According to PBEsol, tungsten solute at the Σ3[1$\bar{1}$0](112) symmetrical tilt grain boundary in body-centered cubic molybdenum (one solute atom per 0.73 nm²) (remark: only its sign in r2SCAN was checked against measurements) has a solute-induced change in the work of separation per solute atom in the Rice-Wang model, solute staying where cleavage leaves it (negative = embrittling) of 0.30 eV.
According to PBEsol, interstitial H at the coincidence interface of NiAl(110) with bcc Ta(110) (one solute atom per 0.70 nm², matched at 2:3 surface cells, rotated by 0°, Ta strained by 0.1% and 0.1%) (remark: the same calculation in r2SCAN missed its lab check; an idealized interface, with no sites tried inside the Ta; the conductor would break within itself first) has a free-surface minus interface segregation energy per solute atom (Rice-Wang, negative = embrittling), with the solute on the NiAl fracture surface of -0.10 eV.
According to PBEsol, the Al$_3$Sc(111)/Ti(0001) coincidence interface containing interstitial fluorine (one solute atom per 0.87 nm², matched at 1:4 surface cells, rotated by 0°, Ti strained by -1.6% and -1.6%) (remark: the same calculation in r2SCAN missed its lab check; an idealized interface, with no sites tried inside the Ti; the conductor would break within itself first) has a solute-induced change in the work of separation per solute atom in the Rice-Wang model, solute on the Ti side after fracture (negative = embrittling) of -2.23 eV.
According to PBEsol, O at the Σ9 symmetric tilt grain boundary with [1$\bar{1}$0] tilt axis and (221) habit plane in fcc Ir (one solute atom per 0.89 nm²) (remark: only its sign in r2SCAN was checked against measurements) has a Rice-Wang change in work of separation per solute atom, solute at its most stable site on either fracture surface (negative if embrittling) of -3.68 eV.
At the RPBE level, interstitial N segregated to the (103)[010] STGB of C11b-structured MoSi$_2$ (one solute atom per 0.99 nm²) (remark: not checked against measurements) shows a solute-induced change in the work of separation per solute atom in the Rice-Wang model, solute staying where cleavage leaves it (negative = embrittling) of -2.55 eV.
At the PBEsol level, F at the Σ9 symmetric tilt grain boundary with [1$\bar{1}$0] tilt axis and (114) habit plane in fcc Rh (one solute atom per 1.23 nm²) (remark: only its sign in r2SCAN was checked against measurements; the fracture surfaces are metastable) shows a solute-induced change in the work of separation per solute atom in the Rice-Wang model, solute staying where cleavage leaves it (negative = embrittling) of -3.13 eV.
At the r2SCAN level, S on the Mo site at the coincidence interface between tetragonal MoSi$_2$(110) and N-terminated TiN(111) (one solute atom per 0.71 nm², matched at 4:9 surface cells, rotated by 0.1°, TiN strained by 0.9% and 0.6%) (remark: this method missed its lab check; an idealized interface, with no sites tried inside the TiN; the fracture surfaces are metastable; a lower, rearranged form isn't counted) shows a free-surface minus interface segregation energy per solute atom (Rice-Wang, negative = embrittling), with the solute on the MoSi$_2$ fracture surface of -3.13 eV and a solute-induced change in the work of separation per unit area, with the solute left on the MoSi$_2$ fracture surface of -0.71 J m⁻².
According to r2SCAN, Mn at the Σ11 (113)[1-10] symmetric tilt grain boundary in fcc Cu (one solute atom per 0.85 nm²) (remark: only its sign was checked against measurements) has a Rice-Wang change in work of separation per solute atom, solute at its most stable site on either fracture surface (negative if embrittling) of -0.03 eV and a solute-induced change in work of separation, with the solute at its most stable site on either fracture surface of -0.01 J m⁻².
According to r2SCAN, interstitial H at the metastable form of the coincidence interface of Al3Sc(111) with N-terminated wurtzite AlN(000-1) (one solute atom per 1.16 nm², matched at 4:13 surface cells, rotated by 13.9°, AlN strained by 3.2% and 3.2%) (remark: this method missed its lab check; an idealized interface, with no sites tried inside the AlN; the clean interface may be only metastable; the conductor would break within itself first; the fracture surfaces are metastable; includes a transfer of charge that parted faces wouldn't have) has a free-surface minus interface segregation energy per solute atom (Rice-Wang, negative = embrittling), with the solute on the AlN fracture surface of -1.87 eV and a solute-induced change in the work of separation per unit area, with the solute left on the AlN fracture surface of -0.26 J m⁻².
According to PBEsol, Ta substituting for Al at the Σ5 (310)[001] symmetric tilt grain boundary in CsCl-type RuAl (one solute atom per 0.84 nm²) (remark: not checked against measurements) has a Rice-Wang change in work of separation per solute atom, solute at its most stable site on either fracture surface (negative if embrittling) of -0.12 eV.
At the PBEsol level, the Zr-doped (10$\bar{1}$2)[1$\bar{2}$10] symmetric tilt GB in hcp Ru (one solute atom per 0.69 nm²) (remark: only its sign in r2SCAN was checked against measurements) shows a Rice-Wang change in work of separation per solute atom, solute at its most stable site on either fracture surface (negative if embrittling) of -0.66 eV.
According to r2SCAN, tungsten segregated at the Mo(110)∥Si-terminated 3C-SiC(111) coincidence interface (one solute atom per 0.84 nm², matched at 6:5 surface cells, rotated by 19.5°, SiC strained by 2.3% and 0.2%) (remark: this method missed its lab check; an idealized interface, with no sites tried inside the SiC) has a solute-induced change in the work of separation per solute atom in the Rice-Wang model, solute on the Mo side after fracture (negative = embrittling) of -0.01 eV and a change in work of separation per unit area (solute on the Mo fracture surface) of 0.00 J m⁻².
According to r2SCAN, oxygen segregated at the Rh(111)∥TiN(001) coincidence interface (one solute atom per 1.00 nm², matched at 16:11 surface cells, rotated by 4.3°, TiN strained by 2.4% and -0.8%) (remark: this method missed its lab check; an idealized interface, with no sites tried inside the TiN; the host has moments that may be an artifact) has a solute-induced change in the work of separation per solute atom in the Rice-Wang model, solute on the Rh side after fracture (negative = embrittling) of -1.20 eV and a change in work of separation per unit area (solute on the Rh fracture surface) of -0.19 J m⁻².
According to r2SCAN, H in an interstitial site at the Si-terminated 3C-SiC(111)/Si-terminated NiSi$_2$(111) coincidence boundary (one solute atom per 1.13 nm², matched at 9:13 surface cells, rotated by 13.9°, SiC strained by 2.9% and 2.9%) (remark: this method missed its lab check; an idealized interface, with no sites tried inside the SiC; the conductor would break within itself first; includes a transfer of charge that parted faces wouldn't have) has a free-surface minus interface segregation energy per solute atom (Rice-Wang, negative = embrittling), with the solute on the SiC fracture surface of -1.90 eV and a solute-induced change in the work of separation per unit area, with the solute left on the SiC fracture surface of -0.27 J m⁻².
According to RPBE, S substituting for Cu at the metastable form of the coincidence interface of Al-terminated θ-CuAl2(001) with N-terminated WC-type TaN(0001) (one solute atom per 1.08 nm², matched at 3:15 surface cells, rotated by 15°, TaN strained by 0.1% and -3.7%) (remark: the same calculation in r2SCAN missed its lab check; an idealized interface, with no sites tried inside the TaN; the clean interface may be only metastable; a lower structure may exist; the fracture surfaces are metastable; a lower, rearranged form isn't counted; the conductor would break within itself first) has a free-surface minus interface segregation energy per solute atom (Rice-Wang, negative = embrittling), with the solute on the CuAl$_2$ fracture surface of -1.03 eV.
According to RPBE, interstitial H at the coincidence interface of tetragonal MoSi2(110) with Ru(0001) (one solute atom per 1.24 nm², matched at 7:19 surface cells, rotated by 4.2°, Ru strained by 1.6% and 1.3%) (remark: the same calculation in r2SCAN missed its lab check; an idealized interface, with no sites tried inside the Ru; the conductor would break within itself first) has a free-surface minus interface segregation energy per solute atom (Rice-Wang, negative = embrittling), with the solute on the MoSi$_2$ fracture surface of -0.53 eV.
According to RPBE, interstitial C at the metastable form of the Σ5 (310)[001] symmetric tilt grain boundary in θ-CuAl2 (one solute atom per 0.91 nm²) (remark: not checked against measurements; a lower structure may exist) has a solute-induced change in the work of separation per solute atom in the Rice-Wang model, solute staying where cleavage leaves it (negative = embrittling) of 0.05 eV.
According to RPBE, titanium atom replacing aluminum at the Σ3 [1$\bar{1}$0](111) symmetric tilt grain boundary in IrAl of CsCl type (one solute atom per 0.62 nm²) (remark: not checked against measurements; the fracture surfaces are metastable) has a solute-induced change in the work of separation per solute atom in the Rice-Wang model, solute staying where cleavage leaves it (negative = embrittling) of 0.71 eV.
According to r2SCAN, Ta at the Ru(0001)/TiN(111) coincidence interface with N-terminated TiN (one solute atom per 1.01 nm², matched at 16:13 surface cells, rotated by 13.9°, TiN strained by 0.3% and 0.3%) (remark: this method missed its lab check; an idealized interface, with no sites tried inside the TiN) has a free-surface minus interface segregation energy per solute atom (Rice-Wang, negative = embrittling), with the solute on the TiN fracture surface of 0.35 eV and a solute-induced change in the work of separation per unit area, with the solute left on the TiN fracture surface of 0.06 J m⁻².
According to RPBE, interstitial F at the coincidence interface of tetragonal MoSi2(110) with β-Si3N4(0001) (one solute atom per 0.53 nm², matched at 3:1 surface cells, rotated by 29.9°, Si3N4 strained by 3.1% and 2.8%) (remark: the same calculation in r2SCAN missed its lab check; an idealized interface, with no sites tried inside the Si3N4; the fracture surfaces are metastable; includes a transfer of charge that parted faces wouldn't have) has a free-surface minus interface segregation energy per solute atom (Rice-Wang, negative = embrittling), with the solute on the Si$_3$N$_4$ fracture surface of -1.99 eV.
According to r²SCAN+rVV10, interstitial N at the coincidence interface of Al3Sc(111) with two sheets of graphene (one solute atom per 0.87 nm², matched at 3:16 surface cells, rotated by 30°, graphene strained by 1.8% and 1.8%) (remark: the same calculation in r2SCAN missed its lab check; an idealized interface, with no sites tried inside the graphene) has a free-surface minus interface segregation energy per solute atom (Rice-Wang, negative = embrittling), with the solute on the Al$_3$Sc fracture surface of -0.01 eV and a solute-induced change in the work of separation per unit area, with the solute left on the Al$_3$Sc fracture surface of 0.00 J m⁻².
At the r2SCAN level, Cu-for-Ru substitution at the CSL interface of RuAl(110) and 3C-SiC(111) (Si-terminated) (one solute atom per 1.64 nm², matched at 13:20 surface cells, rotated by 16.1°, SiC strained by 0.8% and -1.3%) (remark: this method missed its lab check; an idealized interface, with no sites tried inside the SiC; the host has moments that may be an artifact) shows a free-surface minus interface segregation energy per solute atom (Rice-Wang, negative = embrittling), with the solute on the RuAl fracture surface of -0.15 eV and a solute-induced change in the work of separation per unit area, with the solute left on the RuAl fracture surface of -0.01 J m⁻².
According to PBEsol, O at the coincidence interface of Ir(111) with bcc Ta(110) (one solute atom per 0.77 nm², matched at 6:5 surface cells, rotated by 19.5°, Ta strained by 0.8% and -1.3%) (remark: the same calculation in r2SCAN missed its lab check; an idealized interface, with no sites tried inside the Ta; the conductor would break within itself first) has a solute-induced change in the work of separation per solute atom in the Rice-Wang model, solute on the Ta side after fracture (negative = embrittling) of -1.45 eV.
According to PBEsol, Ru-for-Si substitution at the (131) twin interface in TiSi$_2$ with the C54 structure (one solute atom per 0.73 nm², with a the shortest axis and c the longest) (remark: not checked against measurements) has a Rice-Wang change in work of separation per solute atom, solute at its most stable site on either fracture surface (negative if embrittling) of 0.35 eV.